V at the Σ5 (210)[001] symmetric tilt grain boundary in bcc Mo, one solute atom per 0.89 nm² | DFT-r2SCAN (remark: not checked against measurements; the fracture surfaces are metastable) | free-surface segregation energy, ΔE_seg^FS, relative to substitutional solute in bulk Mo, with the solute where cleavage leaves it (negative = segregation favored) -0.02 eV
In at the coincidence interface of Mo(110) with Ru(0001), one solute atom per 1.05 nm², matched at 15:16 surface cells, rotated by 24.7°, Ru strained by 3% and 0.9% | DFT-r2SCAN (remark: not checked against measurements; an idealized interface, with no sites tried inside the Ru) | E_seg^FS, solute from a bulk substitutional site in Mo to the Mo fracture surface (negative = binding) -2.20 eV
Ni at the coincidence-site interface joining Mo(110) to TiN(001), areal solute density 1/0.84 nm⁻², commensurate 12:10 surface cells, θ = 26.2°, ε(TiN) = -1.9%, -4.1% | DFT-r2SCAN (remark: not checked against measurements; an idealized interface, with no sites tried inside the TiN; the fracture surfaces are metastable) | E_seg^FS, solute from a bulk substitutional site in Mo to the Mo fracture surface (negative = binding) -2.16 eV